Calculated properties

NaSnN(11-20) [P6_3mc, hexagonal], 10.0 Å thick by PBEsol -> surface energy σ 0.9 J/m2